Q: What does LAK on r2SCAN geometries give for a Ga atom (bonded to 5 O; 3.89 Å from the defect) at an O vacancy with one H 2.8 Å away (charge -1; as H on metal; the missing O was bonded to 2 In and 2 Ga; the metals nearest to the vacant site are In at 1.8 Å, Ga at 1.9 Å, In at 2.2 Å, Ga at 2.5 Å and Ga at 3.6 Å) in amorphous oxide of In and Ga in the atomic ratio 2:1 (remark: such values missed their lab check; a learned potential made the glass; metals trap two of the electrons, and in HSE06 such forms are almost never as stable as charge +1; includes a lasting rearrangement of the glass)?
A: The quadrupole coupling C_Q of ⁷¹Ga is -16.7 MHz.

Task: estimate the LAK on r2SCAN geometries result for a Ga atom (bonded to 4 O; 3.33 Å from the defect) at an O vacancy holding two H (charge +2; as one H on metal and a hydroxyl; the missing O was bonded to 1 In, 1 Ga and 2 Zn; nearest metals Zn at 1.9 Å, Zn at 2.0 Å, Ga at 2.2 Å, In at 2.4 Å and Ga at 3.5 Å) in amorphous mixed oxide of indium, gallium and zinc in the atomic proportions 1:4:1 (remark: such values missed their lab check; a learned potential made the glass; the structure isn't a minimum in HSE06).
Answer: quadrupole coupling C_Q of ⁷¹Ga -4.8 MHz

Q: What does DFT (r2SCAN) give for a Ga atom (bonded to 4 O; to 5 O without the defect; 3.58 Å from the defect) at an O vacancy holding one H (charge +1; as H on metal; the missing O was bonded to 1 Ga and 3 Zn; nearest metals Zn at 1.7 Å, Zn at 2.0 Å, Ga at 2.1 Å, Zn at 2.9 Å and Ga at 3.4 Å) in amorphous oxide of Ga and Zn in the atomic ratio 1:1 (remark: such values missed their lab check; a learned potential made the glass)?
A: The quadrupole coupling C_Q of ⁷¹Ga is -21.5 MHz and the field-gradient asymmetry η is 0.86.

Q: What does HSE06 on r2SCAN geometries give for a Ga atom (bonded to 4 O; 3.61 Å from the defect) at interstitial H (charge -1; as a hydroxyl; nearest metals Ga at 2.4 Å, Ga at 2.5 Å, Ga at 2.6 Å, Ga at 2.8 Å and Zn at 3.0 Å) in amorphous oxide of Ga and Zn in the atomic ratio 2:1 (remark: such values missed their lab check; a learned potential made the glass; metals trap two of the electrons; includes a lasting rearrangement of the glass)?
A: The quadrupole coupling C_Q of ⁷¹Ga is -16.9 MHz.

Q: What does LAK on r2SCAN geometries give for a Ga atom (bonded to 4 O; 3.15 Å from the defect) at interstitial H (charge -1; as H on metal; nearest metals Zn at 1.6 Å, Zn at 1.9 Å, Ga at 2.5 Å, Zn at 2.6 Å and Ga at 3.0 Å) in amorphous In-Ga-Zn oxide (In:Ga:Zn = 1:1:2) (remark: such values missed their lab check; a learned potential made the glass; usually not the lowest form at this charge)?
A: The quadrupole coupling C_Q of ⁷¹Ga is -7.1 MHz.

Task: estimate the LAK on r2SCAN geometries result for a Ga atom (bonded to 5 O; 3.72 Å from the defect) at interstitial H (charge -1; as H on metal; nearest metals Ga at 1.7 Å, Ga at 1.9 Å, Ga at 2.7 Å, Ga at 3.3 Å and Ga at 3.4 Å) in amorphous Ga-Zn oxide (Ga:Zn = 5:1) (remark: such values missed their lab check; a learned potential made the glass; usually not the lowest form at this charge).
Answer: quadrupole coupling C_Q of ⁷¹Ga -10.6 MHz

Q: What does LAK on r2SCAN geometries give for a Ga atom (bonded to 4 O; 3.96 Å from the defect) at an O vacancy (charge 0; the missing O was bonded to 4 Ga; nearest metals Ga at 1.2 Å, Ga at 1.7 Å, Ga at 2.2 Å, Ga at 2.5 Å and Ga at 3.5 Å) in amorphous Ga₂O₃ (a-Ga₂O₃) (remark: such values missed their lab check; a learned potential made the glass)?
A: The quadrupole coupling C_Q of ⁷¹Ga is 11.1 MHz.

Task: estimate the LAK on r2SCAN geometries result for a Ga atom (bonded to 4 O at 1.83 to 1.91 Å) in amorphous mixed oxide of indium, gallium and zinc in the atomic proportions 3:1:1 (melt-quench model no. 5, without defects) (remark: such values missed their lab check; a learned potential made the glass).
Answer: quadrupole coupling C_Q of ⁷¹Ga -17.4 MHz